1. monoclinic Ti2CuO5 (C2/c), neutral copper vacancy defect (VCu), 32-atom simulation cell, with respect to the elemental phases: MACE-MPA-0 (machine-learned potential) E_form 1.49 eV
2. monoclinic CuCo6Ti5 (C2/m), neutral cobalt vacancy defect (VCo) (14-fold site), 24-atom simulation cell, with respect to the elemental phases: PBEsol E_form 1.22 eV
3. TaNbO4 (I41), neutral O vacancy (site 4 of 4), 24-atom cell, from the pure elements: LDA (remark: doubtful: it includes the strain energy of another functional's geometry) E_form 6.86 eV
4. monoclinic AgScTe2 (P2/m), neutral silver on the tellurium site (AgTe) (site 2 of 2), 32-atom simulation cell, with respect to the elemental phases: WC (remark: doubtful: it includes the strain energy of another functional's geometry) E_form 1.96 eV
5. trigonal Ti2Se3 (P-31c), neutral titanium vacancy defect (VTi) (site 1 of 3), Ti-rich limit, 40-atom supercell: OFR2 (remark: doubtful: it includes the strain energy of another functional's geometry) E_form 2.53 eV
6. tetragonal Sr4Ba5 (I4/mmm), neutral interstitial strontium (Sr_i), Ba-rich limit, 27-atom supercell: r2SCAN+SOC (remark: doubtful: it includes the strain energy of another functional's geometry) E_form 1.82 eV
7. La2InSi2 (P4/mbm), neutral La-on-In antisite, 30-atom cell, from the pure elements: r2SCAN+SOC E_form 0.24 eV
8. rhombohedral SnMn2ZnO6 (R3), neutral manganese on the tin site (MnSn), 40-atom simulation cell, with respect to the elemental phases: r2SCAN E_form -0.86 eV
9. rhombohedral Pd3Mg2Si (R-3m), neutral palladium on the silicon site (PdSi), 24-atom simulation cell, with respect to the elemental phases: PET-MAD-S 1.6 (machine-learned potential) E_form 1.28 eV
10. Ba3Se2Po (P-3m1), neutral H interstitial, 24-atom cell, from the pure elements: optB88-vdW (remark: doubtful: it includes the strain energy of another functional's geometry) E_form 1.51 eV
11. rhombohedral Sn3SrCs4Se9 (R3), neutral interstitial oxygen atom (O_i), 34-atom simulation cell, with respect to the elemental phases: rSCAN (remark: doubtful: it includes the strain energy of another functional's geometry) E_form -0.53 eV
12. trigonal SnPd2Se3 (P-3), neutral interstitial helium atom (He_i), 36-atom simulation cell, with respect to the elemental phases: HSE06 (remark: doubtful: it includes the strain energy of another functional's geometry) E_form 0.81 eV
13. monoclinic Ta3Zr2Si4 (P21/c), neutral tantalum vacancy defect (VTa) (14-fold site), 36-atom simulation cell, with respect to the elemental phases: r2SCAN E_form 3.26 eV
14. Sr2CuZn2Sb3 (P63/mmc), neutral Zn-on-Cu antisite, 48-atom cell, from the pure elements: SevenNet-0 (machine-learned potential) E_form -0.02 eV
15. CsLiCu2Br4 (I222), neutral Cu vacancy, 32-atom cell, from the pure elements: r2SCAN+rVV10 E_form 0.03 eV
16. MoZnInF6 (P312), neutral Mo interstitial, 27-atom cell, from the pure elements: PBEsol E_form 5.31 eV